Formula, Case, Method, Si–H bond distance in the adsorbate [Å], Si–Cl bond distance in the adsorbate [Å]
SiH3Cl on the Si-terminated (112) surface of tetragonal WSi2 bearing 4.0 N(CH3)2 species per nm², cell cross-section 1.24 nm^2, rev-vdW-DF2, 1.49, 2.07
"SiH3Cl on Si-precovered (8.9 nm⁻²), Si-terminated Mo3Si(110)", cell cross-section 1.35 nm^2, rev-vdW-DF2, 1.49, 2.08